Simulation summary

4H-CSi (space group P6_3mc), Pt on the Si site (Pt_Si), Si(h) site, total magnetization 0 μ_B (q = +2) and 1 μ_B (q = +1) / HISS / ΔQ (+2/+1): 0.81 amu^½ Å / maximum atomic displacement between charge states +2 and +1: 0.09 Å
α-quartz O2Si (space group P3_221), P on the O site (P_O), total magnetic moment 1 μB for q = +4 and 0 μB for q = +3, metastable configuration at q = +4 / r2SCAN (remark: it has rearranged away from the named sites; one charge is never the lowest (negative U); an unsure charge correction; one vibration describes it poorly; one charge would lose its carrier to a band; from an extrapolated curve; such values missed their lab check) / HR factor, q = +4, starting at the q = +3 geometry: 41
the reaction Al(CH3CH(CH2)CH3)(iPr-amd)* → Al(iPr-amd)* + CH3CH(CH2)CH3* on Al/Ni-terminated NiAl(110), iPr-amd: N,N'-diisopropylacetamidinate / rev-vdW-DF2 (remark: this method missed its lab check) / reaction barrier measured from the adsorbed reactant: 0.69 eV
perovskite CaTiO3:Sn (3 Sn_Ti per 8 f.u.), single quasirandom supercell with P1 symmetry at zero stress, pseudocubic axes a, b, c from shortest to longest / LDA (remark: the same calculation in PBEsol on the r2SCAN+rVV10 structure missed its lab check) / a-axis high-frequency permittivity ε∞: 5.34 / high-frequency dielectric constant along b: 5.35 / ε∞ along c: 5.24
gaseous Si(SiH3)Cl, name: chloro(silyl)silicon / ωB97X-D3(BJ) / Si–Si distance: 2.389 Å / distance from central Si to ligand Cl: 2.084 Å / Cl-Si-Si angle (at the central atom): 93 degrees
zincblende AlAs, Ru on the Al site (Ru_Al) / r2SCAN with HSE06 band edges (remark: less sure for a partly filled d or f shell) / E(0/+1) - E_VBM: 1.02 eV / E_CBM - E(0/+1): 1.07 eV / E(-1/0) - E_VBM: 1.63 eV / E_CBM - E(-1/0): 0.46 eV
e + GeH → Ge+ + H- + e (ion-pair production, gas phase) / B2GP-PLYP-D3(BJ)//ωB97X-D3(BJ) (remark: not checked against measurements) / 0 K thermochemical threshold energy: 9.95 eV
Pca2_1 Hf0.5Zr0.5O2 (101) slab in vacuum (8 cation layers), polar axis c, Hf and Zr in alternate planes, with 1 × (O replaced by N on the positive face and H⁺ added on the negative face) per 37 Å² cell / one-shot HSE06 on r2SCAN+rVV10 orbitals and geometries (remark: not checked against measurements; sensitive to the arrangement of H) / change in ionization potential relative to the bare film (from the bulk VBM, averaged over both surfaces): -0.41 eV
amorphous TiO2 with 4.1 OH/nm², tetrakis(dimethylamido)hafnium adsorbed on a full inhibitor layer of butylphosphonic acid (bound by BuPO3H2 + OH* → PC4H10O3* + H2O; 3.4 per nm²), less one molecule per cell,, 1.46 nm² supercell / r2SCAN+rVV10 (remark: a better pose may have been missed; one patch of a glass that a learned potential made; the adsorbed precursor has a lower state, perhaps behind a barrier; the reference layer relaxed to a lower form) / nearest-neighbor distance from the molecule's Hf to inhibitor O: 2.44 Å / Δz of the precursor's Hf from the undisturbed layer's top heavy atom, positive above it: 1.7 Å / sum of the Bader net atomic charges over the adsorbed molecule: 0.08 e
the reactant complex of the gas-phase reaction Si(CH3)3(N(CH3)2) + B(OH)(OSiH3)2 → Si(CH3)3(OB(OSiH3)2) + HN(CH3)2, singlet; second reactant: a molecular model of boron's hydroxyl; surface modeled: silica / ωB97X-D3(BJ) / hydrogen–nitrogen distance for the bond that the reaction forms: 1.76 Å / Mayer bond index of the H-N bond that the reaction creates: 0.11
reaction Ru(EtCp)* + H* → Ru* + EtCpH* on Ru(0001), EtCpH: 1-ethylcyclopentadiene / rev-vdW-DF2 (remark: this method missed its lab check; the saddle has no imaginary mode on a rigid slab; the saddle is only one stage's, and another may be higher; DFT didn't follow the whole path) / activation barrier with respect to the separately adsorbed reactants: 1.62 eV
an O vacancy near the interface of amorphous HfO2 on amorphous In3GaZn2O8, 3.9 Å into the amorphous In3GaZn2O8 from interface 2, at a site bonded to 4 In / HSE06 (remark: one site in one model; this method missed its lab check) / isotropic hyperfine coupling constant A_iso of the 115In nucleus with the most spin density, charge state +1: 1489.5 MHz
W(110) + (2×1)-O(3-fold hollow) at θ = 1/2, reaction H2 → H* + H*, 1.13 nm² supercell / RPBE//r2SCAN+rVV10 (remark: not checked against measurements) / ΔE, separated reactants → adsorbed products: -0.63 eV
gas-phase dissociative ionization e⁻ + HfCpH3 → HfCpH2⁺ + H + 2 e⁻ / r2SCAN-D4//ωB97X-D3(BJ) (remark: not checked against measurements) / 0 K thermochemical threshold energy: 9.65 eV
bare Si(100), with buckled dimers (p(2×2)) / HSE06//r2SCAN+rVV10 (remark: a thin slab's edges, which may be those of its other face) / VBM energy with respect to the vacuum level: -5.49 eV / conduction-band minimum (CBM) referenced to vacuum: -4.79 eV
an isolated pair of neutral C and Ga atoms, lowest electronic state found, relative to the separate atoms / scalar-relativistic LDA (remark: not checked against measurements) / interaction energy ΔE_int at 0.9 Å: 44.21 eV / interaction energy ΔE_int at 1 Å: 27.03 eV / interaction energy ΔE_int at 1.1 Å: 15.65 eV / interaction energy ΔE_int at 1.2 Å: 8.199 eV / interaction energy ΔE_int at 1.3 Å: 3.400 eV / interaction energy ΔE_int at 1.4 Å: 0.404 eV
bare CoSi2(111), ending in a Si-Co-Si trilayer, C atom (bonded to H and 2 C; one of 5 alike) of intact adsorbed aniline, coverage 0.91 per nm² / r2SCAN+rVV10 / bonded C–H distance: 1.08 Å / bond distance R(C–C): 1.39 Å / height above the topmost non-hydrogen atom of the adsorbate-free surface: 3.6 Å
breaking of the Si-N bond in a cluster model of SiCN, Si(CH3)(NH2)2-NHSiH3, by HF with H3O⁺ participation in the aqueous phase, 1 M pre-complexed etchant, +3 explicit H2O, associative route, alternative to the lowest route found / PBE0-D3(BJ)/SMD//B3LYP-D4 (remark: this method missed its lab check; ωB97M-V's Si-N barriers are far below those from measured etch rates) / Δ‡G at 25 °C (greatest increase from the reactants or any preceding local minimum): 41.2 kJ/mol
Si–H bond-breaking reaction of Si(OH)3-H with water in the aqueous phase, competing associative path, not the lowest found, 3 extra explicit waters, pure water / LC-ωPBE-D3(BJ)/SMD//B3LYP-D4 (remark: this method missed its lab check) / Δ‡G at 25 °C (greatest increase from the reactants or any preceding local minimum): 107.8 kJ/mol
Ir(111)-(2×2) with 0.25 ML of O in fcc sites, F atom (bonded to Ir of the surface; accepting an H bond from O) of reacted HF (split into F (on Ir) and H (on O)), adsorbate coverage of 0.98 per nm² / r2SCAN on r2SCAN+rVV10 geometries (remark: other products may be lower) / F Bader charge (ground state): -0.62 e / q_Bader(F) with the core hole (hole charge included): -0.01 e / extra electrons in the adsorbate's Bader volumes with the core hole relative to the ground state (overestimate of charge transfer): 0.38
bare Mo(110), ordered monolayer of the carboxylic acid C13H23F3O2 (R-COOH → RCOO* + ½ H2, R = 12,12,12-trifluorododecyl), 4.77 molecules per nm², 1 per cell / rev-vdW-DF2 (remark: this kind of calculation missed its lab check; such changes were mostly too negative; a carboxylate has bent over, and binds through its carbon too) / work function change upon coating: 0.53 eV
SiH2Cl adsorbed on a silicon-terminated C54 TiSi2(111) surface already carrying 4.4 CH3CH(CH3)O per square nanometer, surface cell area 1.36 nm² / r2SCAN+rVV10//rev-vdW-DF2 (remark: the same calculation in rev-vdW-DF2 missed its lab check on clean surfaces; the surface itself rearranges; the layer has a lower arrangement that the search missed; the search may have missed a lower arrangement of the layer) / ΔE_form with SiH4, HCl and H2 gases as the energy reference: -0.16 eV / shift in adsorption energy vs. the clean surface (positive if weaker): 1.17 eV
hydroxylated (-111) face of monoclinic-phase HfO2 bearing 2.3 terminal and 2.3 bridging OH groups per square nanometer, surface Hf atom (bonded to 6 O, and to Cl of the adsorbate; 2.0 Å below the adsorbate-free surface's top heavy atom; one of 3 alike) beside the adsorbed product of the step O-H* + MoOCl4 → O-MoOCl3* + HCl, adsorbate coverage of 0.76 per nm² / HSE06 ΔSCF on r2SCAN+rVV10 geometries (remark: its lab check passed, but had no case like this; the product may have lower forms; less sure for a transition metal in a compound) / Hf 4f7/2 binding energy shift relative to the substrate peak: 0.26 eV
amorphous oxide with a metal composition of In:Ga:Zn = 1:2:1, O atom (bonded to 1 In and 2 Ga at 1.80 to 2.09 Å), non-defective cell, melt-quench realization 4 / HSE06 on r2SCAN geometries (remark: such values missed their lab check; a learned potential made the glass) / electric quadrupole coupling constant C_Q of the O-17 nucleus: 6.85 MHz